DFT results

Formula & Space group & Theory & Result \\
\hline
tetragonal SrTa$_{2}$Nb$_{2}$O$_{6}$ & P4/mmm & r2SCAN meta-GGA & 5d-projected electron count per Ta site in the occupied bands 3.0; Ta 5d-band center vs. E$_{F}$ (occupied states) -4.66 eV; 4d-projected electron count per Nb site in the occupied bands 3.7; Nb 4d-band center vs. E$_{F}$ (occupied states) -3.48 eV; 2p-projected electron count per O site in the occupied bands 5.0; O 2p-band center vs. E$_{F}$ (occupied states) -6.43 eV \\
Sr2Mg12Ag5 & R-3m & r2SCAN meta-GGA & 4d-projected electron count per Ag site in the occupied bands 9.9; Ag 4d-band center vs. E$_{F}$ (occupied states) -5.16 eV \\
triclinic C$_{8}$H$_{12}$Cl$_{4}$FeN$_{6}$ & P$\bar{1}$ & r2SCAN+rVV10 & 3d-projected electron count per Fe site in the occupied bands 6.1; centroid of the occupied Fe 3d PDOS (E$_{VBM}$ = 0) -3.65 eV; 2p-projected electron count per C site in the occupied bands 2.4; centroid of the occupied C 2p PDOS (E$_{VBM}$ = 0) -7.04 eV; 2p-projected electron count per N site in the occupied bands 3.4; centroid of the occupied N 2p PDOS (E$_{VBM}$ = 0) -7.10 eV \\
La2CuAu & Pmc21 & r2SCAN meta-GGA & 5d-projected electron count per Au site in the occupied bands 9.5; Au 5d-band center vs. E$_{F}$ (occupied states) -5.24 eV \\
C6H16Cl4CoN2 & C2/c & r2SCAN+rVV10 & 2p-projected electron count per N site in the occupied bands 3.5; centroid of the occupied N 2p PDOS (E$_{VBM}$ = 0) -8.54 eV; 1s-projected electron count per H site in the occupied bands 0.6; centroid of the occupied H 1s PDOS (E$_{VBM}$ = 0) -6.25 eV; 3d-projected electron count per Co site in the occupied bands 7.3; centroid of the occupied Co 3d PDOS (E$_{VBM}$ = 0) -2.08 eV \\
orthorhombic Y$_{2}$MnGe$_{4}$O$_{12}$ & Cmme & r2SCAN+U & 4d-projected electron count per Y site in the occupied bands 1.1; centroid of the occupied Y 4d PDOS (E$_{VBM}$ = 0) -4.40 eV; 3d-projected electron count per Mn site in the occupied bands 5.1; centroid of the occupied Mn 3d PDOS (E$_{VBM}$ = 0) -2.50 eV; 4s-projected electron count per Ge site in the occupied bands 0.5; centroid of the occupied Ge 4s PDOS (E$_{VBM}$ = 0) -8.75 eV \\
orthorhombic Mn$_{3}$Ni$_{2}$RhAs$_{3}$ & Amm2 & r2SCAN meta-GGA & 3d-projected electron count per Mn site in the occupied bands 5.5; Mn 3d-band center vs. E$_{F}$ (occupied states) -3.39 eV; 3d-projected electron count per Ni site in the occupied bands 8.9; Ni 3d-band center vs. E$_{F}$ (occupied states) -2.27 eV; 4d-projected electron count per Rh site in the occupied bands 8.4; Rh 4d-band center vs. E$_{F}$ (occupied states) -3.18 eV \\
monoclinic RbBa$_{2}$OsO$_{6}$ & P2$_{1}$/c & r2SCAN meta-GGA & 2p-projected electron count per O site in the occupied bands 5.0; O 2p-band center vs. E$_{F}$ (occupied states) -3.39 eV \\
tetragonal Ba$_{2}$InGa$_{4}$Sn$_{3}$ & P$\bar{4}$m2 & r2SCAN meta-GGA & 5p-projected electron count per Ba site in the occupied bands 6.0; Ba 5p-band center vs. E$_{F}$ (occupied states) -14.43 eV; 5s-projected electron count per In site in the occupied bands 1.2; In 5s-band center vs. E$_{F}$ (occupied states) -5.39 eV; 5p-projected electron count per In site in the occupied bands 2.1; In 5p-band center vs. E$_{F}$ (occupied states) -3.34 eV \\
RbKZn2Br6 & C2/c & r2SCAN+rVV10 & 4p-projected electron count per Rb site in the occupied bands 6.0; centroid of the occupied Rb 4p PDOS (E$_{VBM}$ = 0) -9.14 eV; 3p-projected electron count per K site in the occupied bands 6.0; centroid of the occupied K 3p PDOS (E$_{VBM}$ = 0) -12.09 eV; 3d-projected electron count per Zn site in the occupied bands 10; centroid of the occupied Zn 3d PDOS (E$_{VBM}$ = 0) -5.44 eV \\
cubic Ba$_{2}$AgSn & Fm$\bar{3}$m & r2SCAN meta-GGA & 5p-projected electron count per Sn site in the occupied bands 4.0; Sn 5p-band center vs. E$_{F}$ (occupied states) -0.71 eV \\
orthorhombic Bi$_{2}$HfF$_{11}$ & Ibam & r2SCAN meta-GGA & 2p-projected electron count per F site in the occupied bands 5.6; F 2p-band center vs. E$_{F}$ (occupied states) -2.96 eV \\
monoclinic Ag$_{3}$Pd$_{3}$IrO$_{8}$ & C2/m & r2SCAN meta-GGA & 2p-projected electron count per O site in the occupied bands 4.9; O 2p-band center vs. E$_{F}$ (occupied states) -4.38 eV \\
Cu3Ag5 & P4mm & r2SCAN meta-GGA & 3d-projected electron count per Cu site in the occupied bands 9.8; Cu 3d-band center vs. E$_{F}$ (occupied states) -2.70 eV; 4d-projected electron count per Ag site in the occupied bands 9.9; Ag 4d-band center vs. E$_{F}$ (occupied states) -4.92 eV \\
monoclinic TbVO$_{2}$(SeO$_{3}$)$_{2}$ & P2$_{1}$/m & r2SCAN meta-GGA & 5d-projected electron count per Tb site in the occupied bands 1.2; centroid of the occupied Tb 5d PDOS (E$_{VBM}$ = 0) -3.50 eV; 3d-projected electron count per V site in the occupied bands 2.9; centroid of the occupied V 3d PDOS (E$_{VBM}$ = 0) -3.50 eV; 4p-projected electron count per Se site in the occupied bands 2.1; centroid of the occupied Se 4p PDOS (E$_{VBM}$ = 0) -4.88 eV \\
Ba2 F8 Th1 & I4/mmm & r2SCAN meta-GGA & 5p-projected electron count per Ba site in the occupied bands 5.9; centroid of the occupied Ba 5p PDOS (E$_{VBM}$ = 0) -8.23 eV; 6d-projected electron count per Th site in the occupied bands 1.1; centroid of the occupied Th 6d PDOS (E$_{VBM}$ = 0) -1.97 eV; 5f-projected electron count per Th site in the occupied bands 0.6; centroid of the occupied Th 5f PDOS (E$_{VBM}$ = 0) -1.03 eV \\
tetragonal Sc$_{2}$RuZnC & P4/mmm & r2SCAN meta-GGA & 3d-projected electron count per Sc site in the occupied bands 1.9; Sc 3d-band center vs. E$_{F}$ (occupied states) -2.32 eV; 4d-projected electron count per Ru site in the occupied bands 7.1; Ru 4d-band center vs. E$_{F}$ (occupied states) -2.80 eV; 3d-projected electron count per Zn site in the occupied bands 10; Zn 3d-band center vs. E$_{F}$ (occupied states) -7.27 eV \\
KCuTiSeS2 & P21/m & r2SCAN meta-GGA & 3p-projected electron count per K site in the occupied bands 6.0; K 3p-band center vs. E$_{F}$ (occupied states) -14.50 eV; 3d-projected electron count per Cu site in the occupied bands 9.7; Cu 3d-band center vs. E$_{F}$ (occupied states) -2.88 eV; 3d-projected electron count per Ti site in the occupied bands 2.6; Ti 3d-band center vs. E$_{F}$ (occupied states) -3.46 eV \\
monoclinic SrPt$_{2}$As$_{2}$ & P2$_{1}$/c & r2SCAN meta-GGA & 5d-projected electron count per Pt site in the occupied bands 9.0; Pt 5d-band center vs. E$_{F}$ (occupied states) -3.66 eV; 4s-projected electron count per As site in the occupied bands 1.7; As 4s-band center vs. E$_{F}$ (occupied states) -11.55 eV; 4p-projected electron count per As site in the occupied bands 3.7; As 4p-band center vs. E$_{F}$ (occupied states) -4.16 eV \\
orthorhombic CsKCuSb & Cmcm & r2SCAN+rVV10 & 5p-projected electron count per Cs site in the occupied bands 6.0; centroid of the occupied Cs 5p PDOS (E$_{VBM}$ = 0) -10.11 eV; 3p-projected electron count per K site in the occupied bands 6.0; centroid of the occupied K 3p PDOS (E$_{VBM}$ = 0) -15.06 eV; 3d-projected electron count per Cu site in the occupied bands 9.9; centroid of the occupied Cu 3d PDOS (E$_{VBM}$ = 0) -2.21 eV \\
trigonal Pu$_{3}$SeI$_{7}$ & P3m1 & r2SCAN+rVV10 & 6d-projected electron count per Pu site in the occupied bands 2.0; 5f-projected electron count per Pu site in the occupied bands 5.3; centroid of the occupied Pu 5f PDOS (E$_{VBM}$ = 0) -0.60 eV; 4p-projected electron count per Se site in the occupied bands 4.4; centroid of the occupied Se 4p PDOS (E$_{VBM}$ = 0) -1.84 eV; 5p-projected electron count per I site in the occupied bands 5.1 \\
monoclinic Na$_{4}$Ga$_{2}$S$_{5}$ & P2$_{1}$/c & r2SCAN meta-GGA & 4s-projected electron count per Ga site in the occupied bands 0.9; centroid of the occupied Ga 4s PDOS (E$_{VBM}$ = 0) -7.32 eV; 4p-projected electron count per Ga site in the occupied bands 1.7; 3p-projected electron count per S site in the occupied bands 4.9; centroid of the occupied S 3p PDOS (E$_{VBM}$ = 0) -1.65 eV \\
hexagonal FeGe & - & r2SCAN meta-GGA & 3d-projected electron count per Fe site in the occupied bands 6.8; Fe 3d-band center vs. E$_{F}$ (occupied states) -2.98 eV; 4s-projected electron count per Ge site in the occupied bands 1.5; Ge 4s-band center vs. E$_{F}$ (occupied states) -9.42 eV; 4p-projected electron count per Ge site in the occupied bands 2.9; Ge 4p-band center vs. E$_{F}$ (occupied states) -4.09 eV \\
monoclinic Pr$_{4}$B$_{4}$O$_{11}$F$_{2}$ & C2/c & r2SCAN meta-GGA & 5d-projected electron count per Pr site in the occupied bands 1.1; centroid of the occupied Pr 5d PDOS (E$_{VBM}$ = 0) -2.92 eV; 2p-projected electron count per B site in the occupied bands 1.0; centroid of the occupied B 2p PDOS (E$_{VBM}$ = 0) -4.68 eV; 2p-projected electron count per O site in the occupied bands 4.9; centroid of the occupied O 2p PDOS (E$_{VBM}$ = 0) -2.50 eV \\
monoclinic Rb$_{2}$Cu$_{2}$MnTe$_{4}$ & C2/m & r2SCAN+rVV10 & 4p-projected electron count per Rb site in the occupied bands 6.0; Rb 4p-band center vs. E$_{F}$ (occupied states) -11.39 eV; 3d-projected electron count per Cu site in the occupied bands 9.7; Cu 3d-band center vs. E$_{F}$ (occupied states) -2.74 eV; 3d-projected electron count per Mn site in the occupied bands 5.5; Mn 3d-band center vs. E$_{F}$ (occupied states) -3.20 eV \\
monoclinic CaEu$_{2}$TaO$_{6}$ & P2$_{1}$/c & r2SCAN meta-GGA & 2p-projected electron count per O site in the occupied bands 5.0; O 2p-band center vs. E$_{F}$ (occupied states) -3.97 eV \\
monoclinic C$_{12}$H$_{10}$CrO$_{6}$ & P2$_{1}$ & r2SCAN+rVV10 & 2p-projected electron count per O site in the occupied bands 4.3; centroid of the occupied O 2p PDOS (E$_{VBM}$ = 0) -5.22 eV \\
cubic La$_{4}$PdGa$_{12}$ & Im$\bar{3}$m & r2SCAN meta-GGA & 5d-projected electron count per La site in the occupied bands 2.4; La 5d-band center vs. E$_{F}$ (occupied states) -2.47 eV; 4f-projected electron count per La site in the occupied bands 0.2; La 4f-band center vs. E$_{F}$ (occupied states) -1.45 eV; 4d-projected electron count per Pd site in the occupied bands 9.2; Pd 4d-band center vs. E$_{F}$ (occupied states) -3.24 eV \\
orthorhombic CaMgRh & Pnma & r2SCAN meta-GGA & 4d-projected electron count per Rh site in the occupied bands 9.1; Rh 4d-band center vs. E$_{F}$ (occupied states) -1.61 eV \\
Mo2Cr21C6 & Fm-3m & r2SCAN meta-GGA & 4d-projected electron count per Mo site in the occupied bands 5.2; Mo 4d-band center vs. E$_{F}$ (occupied states) -2.57 eV; 3d-projected electron count per Cr site in the occupied bands 5.1; Cr 3d-band center vs. E$_{F}$ (occupied states) -2.39 eV; 2p-projected electron count per C site in the occupied bands 3.4; C 2p-band center vs. E$_{F}$ (occupied states) -4.99 eV \\
tetragonal YBi$_{2}$O$_{4}$At & P4/mmm & r2SCAN meta-GGA & 2p-projected electron count per O site in the occupied bands 5.0; centroid of the occupied O 2p PDOS (E$_{VBM}$ = 0) -3.38 eV; 6p-projected electron count per At site in the occupied bands 5.4; centroid of the occupied At 6p PDOS (E$_{VBM}$ = 0) -1.86 eV \\
Na2Ni3(PO4)2(OH)2 & C2/m & r2SCAN+U & 2p-projected electron count per O site in the occupied bands 5.1; centroid of the occupied O 2p PDOS (E$_{VBM}$ = 0) -3.46 eV \\